RbAgSnBr4 (P21/m) by r2SCAN+rVV10 -> field gradient Vzz (Sn) -9.82 ×10²¹ V/m², field gradient's asymmetry (Sn) 0.20
Sr6Au5P (No. 71) by r2SCAN -> interband ε2 (0.5 eV) 60, interband ε2 (0.75 eV) 28, interband ε2 (1 eV) 15, interband ε2 (1.25 eV) 11, interband ε2 (1.5 eV) 9.2, interband ε2 (2 eV) 9.4
CsCeCdS3 (Cmcm) by r2SCAN+rVV10 shifted to the HSE06 gap -> refractive index at long wavelengths 2.00, electronic permittivity 4.00, refractive index at 589 nm 2.05, birefringence at long wavelengths 0.086, birefringence at 589 nm 0.096, Abbe number 30
Ca2Ag7Al12 (No. 174) by r2SCAN -> interband ε2 (3 eV) 14, interband ε2 (5 eV) 3.2
CrNp8S17 (No. 12), neptunium-237 Mössbauer spectra by r2SCAN -> mean isomer shift against NpAl2 4 mm/s
Ta3FeB7 (Cmcm) by r2SCAN -> unscreened plasma energy of free electrons 3.55 eV, least unscreened plasma energy over polarisations 3.25 eV, plasmonic quality −ε1/ε2 at 633 nm 0.19, sunlight absorbed by an opaque piece 37 %, daylight through a 10 nm film 19 %, width of hyperbolic range 0.00 eV
ScNi4Ga (No. 216) by r2SCAN -> permittivity at 633 nm (ε1) -5.3, permittivity at 633 nm (ε2) 15
Sc5CoIn4 (No. 123) by r2SCAN -> reflectance (450 nm) 51 %, reflectance (550 nm) 49 %, reflectance (633 nm) 45 %, reflectance (650 nm) 45 %
PbPrO2Cl (P21/m) by HSE06 (remark: 4f levels left out) -> computed least direct gap 4.30 eV, computed band gap with spin-orbit coupling 3.96 eV, computed least direct gap with spin-orbit coupling 4.18 eV
Tl3PmSb2S6 (No. 12) by r2SCAN+rVV10 -> mean electron effective mass 0.23 electron masses
Co2Ni2Ir5 (No. 12) by r2SCAN -> elastic constant (C44) 183 GPa, elastic constant (C55) 187 GPa, elastic constant (C66) 183 GPa, elastic constant (C15) 7.1 GPa, elastic constant (C25) -7.3 GPa, elastic constant (C35) 5.2 GPa
Ta4Fe2N (No. 227) by r2SCAN -> field gradient Vzz (Fe) -1.75 ×10²¹ V/m², field gradient's asymmetry (Fe) 0.00, field gradient Vzz (N) 0.11 ×10²¹ V/m², field gradient's asymmetry (N) 0.00, quadrupole coupling size (N) 0.055 MHz, highest NQR line (N) 0.041 MHz
La2AgAu4Ga3 (No. 115) by r2SCAN -> formation energy -0.66 eV per atom
SrAl2TiO6 (C2/c) by r2SCAN -> mean Bader charge (Sr) 1.65 e, mean Bader charge (Al) 2.58 e, mean Bader charge (Ti) 2.24 e, mean Bader charge (O) -1.51 e
Cs3CePa3Se8 (R-3m) by r2SCAN+rVV10 -> formation energy -1.68 eV per atom
Mg4Rh3Cu (No. 139) by r2SCAN -> bulk modulus 114 GPa